First-principles data

Task: estimate the rev-vdW-DF2 result for O adatom on Rh(111) already carrying 3.0 CHC species/nm² (surface cell area 1.01 nm²).
Answer: shortest O–Rh bond length between adsorbate and surface 1.98 Å